Simulation summary

Formula	Space group	Case	Method	Remark	Result
alpha-Al2O3	R-3c	Si-for-Al substitution complexed with a Si-for-Al substitution, charge -1, spin 1/2, about C3 symmetry, nucleus: O with 1 Si at 1.79 Å and 3 Al at 1.85 to 2.03 Å, 1.79 Å from the atom with the most spin, mean of 3 alike	HSE06	this charge is never the stable one	isotropic ¹⁷O hyperfine coupling a -68.9 MHz; axial ¹⁷O hyperfine coupling b (A∥ = a + 2b) -11.3 MHz; quadrupole coupling eQVzz/h of ¹⁷O 1.91 MHz; field-gradient asymmetry η 0.44; net spin on the atom (in its Voronoi cell) 0.070 electrons; net s spin on the atom (in its PAW sphere) 0.008 electrons
amorphous In-Zn oxide (In:Zn = 1:5)	-	defect-free	HSE06 on r2SCAN geometries	such values missed their lab check; a learned potential made the glass	mean size of the quadrupole coupling C_Q of ¹⁷O (mean over 6 quenched samples) 2.51 MHz; mean size of the quadrupole coupling C_Q of ¹⁷O (lowest of 6 quenched samples) 2.41 MHz; mean size of the quadrupole coupling C_Q of ¹⁷O (highest of 6 quenched samples) 2.65 MHz; scatter (1σ) of the mean size of the quadrupole coupling C_Q of ¹⁷O (over 6 quenched samples) 0.09 MHz; mean size of the quadrupole coupling C_Q of ⁶⁷Zn (mean over 6 quenched samples) 20.5 MHz; mean size of the quadrupole coupling C_Q of ⁶⁷Zn (lowest of 6 quenched samples) 19.4 MHz
α-cristobalite SiO2(101) with 4.9 single silanols per nm²	-	surface O atom (bonded to Si, and to Si of the adsorbate; 0.1 Å above the adsorbate-free surface's top heavy atom) beside the adsorbed product of the step O-SiH2(SiH3)* + O3 → O-SiH(SiH3)(OOOH)* (earlier: Si3H8 binds at O-H and loses SiH3 as SiH4), coverage 0.61 per nm²	HSE06 ΔSCF on r2SCAN+rVV10 geometries	its lab check passed, but had no case like this; the product may have lower forms	core-level O 1s binding energy (from the vacuum level of the adsorbate-free surface, calibrated to one measured line) 537.75 eV; core-level O 1s binding-energy shift (relative to the substrate's own line) -0.21 eV
cubic Au	Fm-3m	F at a vacancy trap site, vacancies in equilibrium, under 1 bar of F2, if no compound forms	RPBE on rescaled r2SCAN geometries	not checked against measurements; it has a very soft mode at the vacancy, so its vibrations are rough; beyond the dilute limit, so only a formal value	log10 of the solubility in F atoms per host atom (100 °C) 7.3; log10 of the solubility in F atoms per host atom (400 °C) 3.0; log10 of the solubility in F atoms per host atom (800 °C) 1.2
solid C4H10BCl3O (SMILES CC[O+](CC)[B-](Cl)(Cl)Cl)	-	molecular crystal, space group Pbcn, 8 formula units per primitive cell	rev-vdW-DF2	this method missed its lab check on differences between like compounds; melting and decomposition are ignored; this functional's sublimation energies depend on the pseudopotentials	log10 of the vapor pressure in Pa (25 °C) -1.5; log10 of the vapor pressure in Pa (50 °C) -0.2; log10 of the vapor pressure in Pa (100 °C) 1.9; log10 of the vapor pressure in Pa (150 °C) 3.4; sublimation temperature at a vapor pressure of 1 Torr 381 K
reaction Ti(NH3)CpCl* → Ti(NH3)(Cp)* + Cl* on N/Ti-terminated TiN(100)	-	-	RPBE//rev-vdW-DF2	this method puts whole depositions too far uphill	reaction energy (each species adsorbed separately) 0.65 eV
amorphous gallium-zinc oxide (1:1 Ga:Zn)	-	O atom (bonded to 2 Ga and 1 Zn; 3.42 Å from the defect) at an O vacancy holding one H (charge +1; as H on metal; the missing O was bonded to 2 Ga and 1 Zn; nearest metals Ga at 1.5 Å, Ga at 2.1 Å, Zn at 2.3 Å, Ga at 3.3 Å and Ga at 3.4 Å)	r2SCAN	such values missed their lab check; a learned potential made the glass	quadrupole coupling C_Q of ¹⁷O 5.20 MHz; field-gradient asymmetry η 0.44
the gas-phase protolysis BBr3 + H2O2 → BBr2OOH + HBr	-	-	transition-state theory with Eckart tunneling on PW6B95-D3(BJ)//ωB97X-D3(BJ)	the same calculation in ωB97M-V missed its lab check on rates	log10 of the rate constant in cm³ molecule⁻¹ s⁻¹ (100 °C, high-pressure limit) -19.5; log10 of the rate constant in cm³ molecule⁻¹ s⁻¹ (200 °C, high-pressure limit) -18.4; log10 of the rate constant in cm³ molecule⁻¹ s⁻¹ (300 °C, high-pressure limit) -17.6; log10 of the rate constant in cm³ molecule⁻¹ s⁻¹ (400 °C, high-pressure limit) -17.0
2-atom Rh cluster on the clean Si0.5Ge0.5(100) surface with a p(2x2) buckled-dimer reconstruction	-	lowest form found, including any reaction with the surface	rev-vdW-DF2	the same calculation in r2SCAN+rVV10 missed its lab check; an atom lies within the surface; the lowest form lies wholly beneath the top layer; it reacts with the surface, and a lower structure may well be missing	binding energy per atom against isolated adatoms (positive if bound) 0.45 eV; energy per atom relative to the bulk metal 0.11 eV
CdTe	-	P-for-Te substitution complexed with a P-for-Te substitution, charge +2, C1 symmetry	r2SCAN	-	bond length P-P (at the defect, 64-site cell, one k-point) 2.209 Å; net spin moment 0 μB
bare Co(0001)	-	surface Co atom (bonded to 9 Co, and to Cl and Ta of the adsorbate; 0.1 Å above the adsorbate-free surface's top heavy atom) beside the adsorbed product of the step TaCl5 → TaCl4* + Cl*, coverage 1.19 per nm²	r2SCAN ΔSCF on r2SCAN+rVV10 geometries	its lab check passed, but had no case like this; the product may have lower forms; about the mean of a spin-split line	core-level Co 2p3/2 binding-energy shift (relative to the substrate's own line) -0.12 eV; initial-state part of the Co 2p3/2 shift (relative to the substrate's own line) -0.13 eV; final-state (screening) part of the Co 2p3/2 shift (relative to the substrate's own line) 0.01 eV
Nb(CH3)3Cl2* dissociation to Nb(CH2)(CH3)2Cl2* + H* on the (10-12) face of Si-terminated NbSi2 carrying 6.5 CH3 per nm²	-	1.53 nm² cell	harmonic transition-state theory on rev-vdW-DF2	this method missed its lab check on clean surfaces' barriers; the barrier may be far too high, as the path may not begin at the reactant's lowest pose; the saddle has no imaginary mode on a rigid slab; the surface itself rearranges; the layer rearranges into a higher form than its reference, and a lower one may exist; may include a further rebuilding of the surface; may be too fast, as any rise to the separated fragments isn't counted	log10 of the reaction probability per collision from the gas (300 °C, if the layer doesn't block it) -13.2
WC	P-6m2	WC-type structure, under a constant hydrostatic pressure of 4 GPa, in tension along [2-1-10], other stresses relaxed, stress and strain counted from the hydrostatic state	r2SCAN	-	volume change (at 30% tensile strain) 9.9 %
lone B ad-atom directly on RuAl(110), with no layer in between	-	-	rev-vdW-DF2	-	distance to the nearest Ru atom (at its lowest site) 1.94 Å; height above the clean surface's outermost atom (at its lowest site) 1.20 Å; Bader charge (at its lowest site) -0.29 e; magnitude of its Hirshfeld spin moment (at its lowest site) 0.00 μB
polar orthorhombic HfO2 (space group 29) with cation-site La at 6.25% and compensating O vacancies on 1.56% of the O sublattice	-	(111) film at +3% biaxial strain, one quasi-random Hf30La2O63 cell, uniform polarization reversal with oxygen crossing the cation planes, through Pbcm	r2SCAN+rVV10	not checked against measurements	switching barrier 168.4 meV per formula unit; energy of the reversed state relative to the start, with the dopants left in place -0.4 meV per formula unit; spontaneous polarization (half the charge switched along c) 73.7 μC/cm²; spontaneous polarization (normal to the film) 41.5 μC/cm²
cubic BN (F-43m) doped with Be on 6.25% of the B sites (5.3×10²¹ cm⁻³)	-	periodic array of neutral dopants, at the undoped r2SCAN lattice	r2SCAN	not checked against measurements	change from spin-orbit coupling in the Fermi level's depth in the band (undoped host with as many holes in rigid bands) 0.007 eV
Si0.5Ge0.5(001)/SiO2 heterostructure with the Si0.5Ge0.5 epitaxially strained to Si	-	O atom (bonded to 2 Si at 1.64 to 1.66 Å with an angle of 161°; 2.6 Å from the defect's centre; 2.9 Å into the amorphous SiO2 from the interface) at an O vacancy (charge 0; 2.2 Å into the amorphous SiO2 from the interface) in a stack	r2SCAN ΔSCF on HSE06 geometries	atoms' shifts narrowly missed their lab check; one small model of the interface; the alloy is an ordered stand-in	core-level O 1s binding-energy shift (relative to the mean line inside the amorphous SiO2 without the defect) -0.22 eV
adsorbate-free Ta (110) facet	-	C atom (in C4F2; bonded to F and 2 C, and to Ta of the surface) of reacted hexafluorobutadiene (split into 4 × F (on Ta) and C4F2 (on Ta)), coverage 0.81 per nm²	r2SCAN ΔSCF on r2SCAN+rVV10 geometries	its lab check passed, but had no case like this; other products may be lower	core-level C 1s binding energy (from the Fermi level, calibrated to one measured line) 285.99 eV
parallel bilayer of GaSe-type AlS on HfS2 with its upper layer shifted 1/6 of the cell's long diagonal from AbC CaaC stacking	-	sites lettered from the bottom, anions in capitals, strained to a common lattice, AbC AbbA is at 1/3	r2SCAN+rVV10	not checked against measurements	energy relative to AbC AbbA stacking 40.52 meV per unit cell; interlayer spacing between the facing atomic planes 3.468 Å; electrostatic potential step (vacuum above minus below) 97.9 mV
free-standing (111) slab of nonpolar orthorhombic (Pbcn) Hf0.5Zr0.5O2 with 5 cation layers	-	indexed on a 4.9 × 5.7 × 5.2 Å cell, Hf and Zr in alternate planes, with 2 H2O taken up on each face per 48 Å² cell	LDA on r2SCAN+rVV10 geometries	the same calculation in r2SCAN+rVV10 missed its lab check; the bare film is only metastable; it may have no barrier to the lower form; only metastable	energy change from the bare film (per H2O taken up, negative if favorable) -2.143 eV
*H2O + *I → *HI + *OH on ZrAl3(110) (D0₂₃, Al-terminated)	-	-	harmonic transition-state theory on rev-vdW-DF2	this method missed its lab check on barriers	log10 of the forward rate constant in s⁻¹ (200 °C, per site at unit coverages) 5.6; log10 of the forward rate constant in s⁻¹ (300 °C, per site at unit coverages) 6.7; log10 of the forward rate constant in s⁻¹ (400 °C, per site at unit coverages) 7.5; log10 of the backward rate constant in s⁻¹ (300 °C, per site at unit coverages) 10.3
breaking of the Si–O bond in the SiO2 model compound Si(OH)F2-OSi(OH)3 by the HO2⁻ ion (its O–O bond remaining unbroken) under aqueous conditions	-	3 further explicit waters, etchant at 1 mol/L, an alternative to the lowest path found, associative path	ωB97M-V/C-PCM//B3LYP-D4	this method missed its lab check	Gibbs energy barrier at 25 °C (largest rise from the reactants or any minimum reached first) 84.0 kJ/mol
orthorhombic ZrSi2	Cmcm	Cl bound to the Zr vacancy	RPBE on rescaled r2SCAN geometries	not checked against measurements	log10 of the vacancies per host atom needed to trap half of the Cl (100 °C) -30.3; log10 of the vacancies per host atom needed to trap half of the Cl (400 °C) -16.9; log10 of the vacancies per host atom needed to trap half of the Cl (800 °C) -10.7
BN	F-43m	Mg on B's site next to a vacancy of B, in the lowest form on its migration path	HSE06	the pair may not be bound; not checked against measurements	relaxation volume (charge -4, Fermi level at the valence band top) 14.7 Å³; relaxation volume (charge -4, Fermi level at the conduction band bottom) 12.5 Å³
amorphous 1:4:1 indium-gallium-zinc oxide	-	O atom (bonded to 1 In, 1 Ga and 1 Zn; 3.19 Å from the defect) at an O vacancy holding two H (charge +2; as one H on metal and a hydroxyl; the missing O was bonded to 1 In, 1 Ga and 2 Zn; nearest metals Zn at 1.9 Å, Zn at 2.0 Å, Ga at 2.2 Å, In at 2.4 Å and Ga at 3.5 Å)	r2SCAN	not checked against measurements; a learned potential made the glass; the structure isn't a minimum in HSE06; without the cell's charged background, about 0.2 eV higher per unit of positive charge; with the core hole its sign may differ	initial-state O 1s binding-energy shift (relative to its element's mean in the defect-free film) -0.27 eV; initial-state O 1s binding-energy shift (relative to the same atom without the defect) 0.16 eV
Pb at the Σ3 (111)[1-10] symmetric tilt grain boundary in fcc Cu	-	one solute atom per 0.66 nm²	RPBE	the same calculation in r2SCAN missed its lab check	segregation energy from a substitutional site in bulk Cu (negative if bound) (most stable site) 0.03 eV
TaN(100) (cubic, clean, distorted)	-	surface N atom (bonded to 4 Ta, and to Hf of the adsorbate; 0.2 Å above the adsorbate-free surface's top heavy atom) beside intact adsorbed Hf(NMe2)4, coverage 0.65 per nm²	r2SCAN+rVV10	the thin slab distorts; the surface is metastable, as it has a lower form	shortest bond length N-Ta 2.11 Å; longest bond length N-Ta 2.44 Å; bond length N-Hf (to the adsorbate) 2.06 Å
acetylacetone (enol) adsorbed on GaN(10-10), with one F on each top Ga and one H on each top N	-	coverage 1.01 per nm², intact	r2SCAN+rVV10	-	shortest hydrogen bond (N-H···O, from the surface's H to the acceptor) 1.91 Å; largest change in C-O bond length on adsorption 0.014 Å
monoclinic HfO2(001) ALD starting surface with 7.6 bridging hydroxyls (OH) per nm²	-	reaction O-H* + AlCl3 → O-AlCl2* + HCl (first ligand exchange), 1.06 nm² cell	r2SCAN+rVV10	not checked against measurements	adsorption energy before reaction (negative if bound) -2.92 eV; reaction energy (from the separated reactants to the separated products) -1.96 eV; reaction energy (from the separated reactants to the separated products, at the best site found) -2.45 eV; reaction energy (from the separated reactants to the adsorbed products, before desorption) -2.50 eV; desorption energy of the gaseous product 0.55 eV
amorphous indium-zinc oxide (2:1 In:Zn)	-	In atom (bonded to 6 O at 2.12 to 2.25 Å), defect-free, quenched sample 8	r2SCAN with semicore states	such values missed their lab check, which had only other elements; a learned potential made the glass	quadrupole coupling C_Q of ¹¹⁵In 131 MHz
gas-phase ion-pair formation e⁻ + TiEt4 → TiEt3⁺ (rearranged) + C2H5⁻ + e⁻	-	-	r2SCAN-D4//ωB97X-D3(BJ)	not checked against measurements	thermochemical threshold energy at 0 K 8.19 eV
interstitial Ti in amorphous Al3O3N	-	charge +3, mean over cells	DD-PBE0 on r2SCAN geometries	not checked against measurements; a learned potential made the glass; a lower path may be missing; the glass settles at the lowest site, which raises the barrier	barrier to migrate 10 Å from its lowest site 3.36 eV